At the DFT-HSE06 level, As2BRb3 in C2/c (at p = 1.5 GPa) shows a longest As bond length in the first coordination shell of 1.860 Å and a volumetric strain of -7.683 %.
According to DFT-r2SCAN, Al4As4InSb in Imm2 (+1.5% isotropic strain within the (001) plane) has a longest As bond length in the first coordination shell of 2.635 Å and a lattice strain perpendicular to the (001) planes of -1.503 %.
At the DFT-r2SCAN level, AsLa4PSb2 in P2/m (uniaxial [001] strain of +1%) shows a longest As bond length in the first coordination shell of 3.123 Å and a mean transverse strain ε_trans of -0.283 %.
According to r2SCAN+D3(BJ), AsF6NS2 in C2/m has a longest As bond length in the first coordination shell of 1.743 Å.
At the DFT-r2SCAN level, InGa3NAs3 in Pm (+1% biaxial strain in the (010) plane) shows a longest As bond length in the first coordination shell of 2.681 Å and a lattice strain perpendicular to the (010) planes of -0.576 %.
According to DFT-r2SCAN, AlAs3Ga3N in Pm (+0.5% isotropic strain within the (001) plane) has a longest As bond length in the first coordination shell of 2.559 Å and a lattice strain perpendicular to the (001) planes of -0.280 %.
At the DFT-r2SCAN level, Al4AsP2Sb in Pmm2 shows a longest As bond length in the first coordination shell of 2.462 Å.
According to DFT-r2SCAN, Al4As3P in Amm2 has a longest As bond length in the first coordination shell of 2.461 Å.
According to DFT-r2SCAN, As2Nb in C2/m (-1.5% isotropic strain within the (100) plane) has a longest As bond length in the first coordination shell of 3.081 Å and a lattice strain perpendicular to the (100) planes of 0.843 %.
At the DFT-PBEsol level, Ga2Al3As5 in Cm (at 2 GPa) shows a longest As bond length in the first coordination shell of 2.438 Å and a volumetric strain of -2.616 %.
According to DFT-r2SCAN, Al3AsSb2 in Imm2 (at p = 4.5 GPa) has a longest As bond length in the first coordination shell of 2.457 Å and a volumetric strain of -6.182 %.
According to DFT-r2SCAN, AlAsInSb in Pmm2 has a longest As bond length in the first coordination shell of 2.659 Å.
At the DFT-r2SCAN level, AsCdGe2MgP3 in P1 (uniaxial [010] strain of +3%) shows a longest As bond length in the first coordination shell of 2.660 Å and a mean transverse strain ε_trans of -1.026 %.
At the DFT-HSE06 level, AlAs4Ga2In in Pmm2 (-1.6% isotropic strain within the (001) plane) shows a longest As bond length in the first coordination shell of 2.599 Å and a lattice strain perpendicular to the (001) planes of 1.466 %.
At the DFT-r2SCAN level, In4NAs3 in Amm2 (-1.5% biaxial strain in the (001) plane) shows a longest As bond length in the first coordination shell of 2.687 Å and a lattice strain perpendicular to the (001) planes of 1.815 %.
At the DFT-r2SCAN level, Al3AsBP3 in Pmm2 (+0.75% isotropic strain within the (001) plane) shows a longest As bond length in the first coordination shell of 2.410 Å and a lattice strain perpendicular to the (001) planes of -0.595 %.
According to r2SCAN+D3(BJ), As2Se3 in C2/m (uniaxial [010] strain of -0.5%) has a longest As bond length in the first coordination shell of 2.846 Å and a mean transverse strain ε_trans of 0.200 %.
According to DFT-r2SCAN, As2W in C2/m (+1.2% isotropic strain within the (010) plane) has a longest As bond length in the first coordination shell of 2.978 Å and a lattice strain perpendicular to the (010) planes of -0.836 %.
At the DFT-r2SCAN level, AlBAsSb in Pmm2 (-1% biaxial strain in the (001) plane) shows a longest As bond length in the first coordination shell of 2.423 Å and a lattice strain perpendicular to the (001) planes of 0.650 %.
At the DFT-HSE06 level, AlAs2In3Sb2 in C2 (at p = 0.5 GPa) shows a longest As bond length in the first coordination shell of 2.658 Å and a volumetric strain of -0.906 %.
According to DFT-r2SCAN, AsGa3InSb3 in Pmm2 (uniaxial [100] strain of -0.75%) has a longest As bond length in the first coordination shell of 2.541 Å and a mean transverse strain ε_trans of 0.171 %.